First-principles data

* bare Ge(001)-2×1 surface, reaction BH3(g) → BH2* + H* (dissociative adsorption; BH2 goes to the Ge atom and H to the Si atom) at the two atoms of one dimer (bare Ge and bare Si), 2.56 nm² slab cell: rev-vdW-DF2//r2SCAN+rVV10 (remark: r2SCAN+rVV10 missed its lab check on barriers; other bonds change too) energy barrier of the reverse step 0.32 eV
* O vacancy near the interface of SiO2 on Si3N4, site in the amorphous SiO2 film, 0.4 Å off interface 1, CN = 2 (Si): HSE06 (remark: one site in one model; a metastable level; not converged with the cell's size; this method missed its lab check) +2/+1 CTL referenced to the VBM of amorphous Si3N4 0.18 eV, CTL (+2/+1) depth below the a-Si3N4 CBM 4.26 eV, +2/+1 CTL referenced to the VBM of amorphous SiO2 2.60 eV, CTL (+2/+1) depth below the a-SiO2 CBM 4.87 eV